Calculated properties

Sc4NiCu3 (P4/mmm), (110) surface, 9.0 Å film; r²SCAN; computed band gap: 0.00 eV
CdHgAs4 (F222, No. 22); PBEsol+D3; computed band gap: 0.00 eV